Computed values

formula, space group, case, theory, remark, result, observed
Ba2Zn4Mn2As2Te5, "I-4m2, tetragonal", -, r2SCAN+rVV10, -, bulk modulus 49 GPa, -
ZnSc2CrO6, "P2_1/c, monoclinic", -, r2SCAN+U, -, energy of formation -2.91 eV per atom, -
SrBC2, "P2_1/c, monoclinic", -, "r2SCAN+rVV10, harmonic", -, "lowest optical phonon at Γ (negative if imaginary) by r2SCAN 90 cm⁻¹; highest phonon at Γ without the LO shift by r2SCAN 1884 cm⁻¹; lowest phonon among the waves that double the cell (negative if imaginary) by r2SCAN 27 cm⁻¹; most imaginary phonon (negative, or 0 if there is none) by r2SCAN 0 cm⁻¹; top of the phonon spectrum by r2SCAN 1884 cm⁻¹; mean phonon frequency by r2SCAN 520 cm⁻¹", -
Ga2SiN3, Pmn21, -, r2SCAN, -, energy of formation -0.74 eV per atom, -
Fe4AlGeO8, "P2_1, monoclinic", -, r2SCAN, -, largest atomic moment 3.62 μB; magnetisation 1.38 T; lead of parallel spins over the best other order 9.6 meV per magnetic atom, -
NiTeO4, P-421m, -, r2SCAN+U, -, density 6.33 g/cm³; energy above competing phases 22 meV/atom, -
ScTi3O6, P21/m, -, r2SCAN+U, -, largest atomic moment 0.72 μB; magnetisation 0.00 T, -
Pd2Te, P-62m, -, r2SCAN, -, net moment 0.00 μB per atom, -
P3O7, "Pnma, orthorhombic", -, r2SCAN+rVV10, -, energy of formation -2.09 eV per atom, -
CrNb15O13, "P4/mmm, tetragonal", -, "r2SCAN+DMFT at 600 K, paramagnetic", -, "mass enhancement by DMFT 1.13; electronic heat capacity coefficient γ by DMFT, per formula unit 26.6 mJ/(mol K²); instantaneous local moment by DMFT 1.8 μB; lasting local moment by DMFT 0.26 μB; paramagnet's gap by DMFT 0.0 eV", -
W2Be2C3, "P6_3/mmc, hexagonal", -, r2SCAN, -, density 11.43 g/cm³; cohesive energy 6.84 eV/atom; states at Fermi level 0.064 per eV per atom, -
Rb3SeS2, "Immm, orthorhombic", -, r2SCAN+rVV10, -, volume 37.9 Å³ per atom, -
RuSiO6, "Cm, monoclinic", -, r2SCAN+rVV10, the magnetic order is undecided, net moment 0.06 μB per atom, -
Fe2CoNi2Pt, "P4/mmm, tetragonal", -, r2SCAN, -, net moment 1.62 μB per atom, -
In2Mo3N6, "P6_3/mcm, hexagonal", nonmagnetic calculation, r2SCAN, -, energy of formation -0.28 eV per atom, -
Sr3Lu2Fe2Nb2As2N6S, "Immm, orthorhombic", -, r2SCAN, -, density 6.12 g/cm³; energy above competing phases 64 meV/atom; cohesive energy 5.42 eV/atom; states at Fermi level 0.09 per eV per atom, -
AlVO(BO3), "P2_1/c, monoclinic", -, r2SCAN+U, -, lead of parallel spins over the best other order -97 meV per magnetic atom, -
CuCoInO4, "P4_122, tetragonal", -, r2SCAN+U, -, energy of formation -1.29 eV per atom, -
Ta14NbRh, Cmmm, -, r2SCAN, -, density 16.01 g/cm³; energy above competing phases 15 meV/atom; cohesive energy 7.79 eV/atom; states at Fermi level 1.01 per eV per atom, -
WRh3As5, "C2/m, monoclinic", -, r2SCAN+rVV10, -, density 9.62 g/cm³; energy above competing phases 98 meV/atom; cohesive energy 4.98 eV/atom; states at Fermi level 0.25 per eV per atom, -
MgCdSi, "F-43m, cubic", -, r2SCAN, -, energy of formation -0.03 eV per atom, -
AgAlTi2O6, "R-3, rhombohedral", -, r2SCAN, -, net moment 0.00 μB per atom, -
Ag2RuCO2F6, "P-1, triclinic", -, r2SCAN, -, volume 16.4 Å³ per atom, -
Ba3MnTa2O9, "P-3m1, trigonal", -, r2SCAN+U, -, density 7.66 g/cm³; energy above competing phases -69 meV/atom, "density = 7.709 g/cm³ (hexagonal perovskite, ceramic, X-ray density)"